[DFT (r2SCAN)] CaAlO2 [P21/c, #14]: V/N = 13.3 Å^3/atom
[DFT (r2SCAN)] Mn4OsIr2Ga [Pmm2, #25]: largest local moment = 3.69 Bohr magnetons, saturation magnetization = 0.84 T, magnitude of the spin polarisation P at the Fermi energy = 24 %, energy by which FM order is favored over the best competing order = -207 meV per magnetic atom
[a learned potential, on a structure that the potential relaxed and DFT didn't] YSbSe4 [P21/c, #14]: V_MLIP (MLIP-relaxed geometry, not DFT-relaxed) = 23.41 Å^3/atom, MLFF formation energy E_form of the MLFF-optimised structure without DFT re-optimisation = -0.997 eV atom⁻¹, ΔE_MLIP vs. competing phases (MLIP-relaxed, not DFT-relaxed) = 54 meV atom⁻¹
[r2SCAN+rVV10] CuInZrTe4 [P3m1]: formation energy from the elements = -0.60 eV atom⁻¹
[r2SCANh] MgAlH5 [P21/c]: first-stage gravimetric H2 release capacity = 5.37 %
[a learned potential, in random cells that it relaxed and DFT didn't] LiFe2Pd3Al6 [P-3m1], pair: Fe Li: chemical ordering energy from an ML potential on its own optimized structures, without DFT reoptimization = 0.0 meV atom⁻¹
[hybrid DFT (HSE06)] BaZr(BO3)2 [R-3]: calculated band gap = 6.05 eV
[r2SCAN+U] FeZrO4 [P4/mmm]: net magnetic moment μ = 0.00 μB per atom